DFT results

| compound | symmetry | method | calculated bandgap [eV] | measured |
|---|---|---|---|---|
| Zn16SnGe8Si7N32 | P1 | r2SCANh | 3.69 | - |
| triclinic In2O(PO4) | P-1 | HSE06 | 3.45 | - |
| tetragonal Ag2BeGeS4 | I-4 | DD-RSH-CAM with spin-orbit coupling | 3.14 | - |
| cubic BGO (Bi4Ge3O12) | I-43d | r2SCANh | 4.97 | band gap = 4.1 eV (eulytite, 298 K, approximate) |
| tetragonal Nb3Ru4Zn | P4/mmm | r²SCAN | 0.00 | - |
| SrCa2Sc6O12 | P-3 | DD-r2SCANH with spin-orbit coupling | 5.60 | - |
| CuAu-I Ga0.5Al0.5As | - | HSE06 | 1.88 | - |
| BaSiP2 | C2/c | HSE06 | 1.51 | - |
| orthorhombic Ti2AlSi3 | Amm2 | r²SCAN | 0.00 | - |
| tetragonal Al2SnTe | I-42d | r²SCAN | 1.39 | - |
| orthorhombic YMoO3 | Pnma | r2SCAN+rVV10 | 1.43 | - |
| stannite-type Cu2CdGeTe4 | - | HSE06 | 0.68 | - |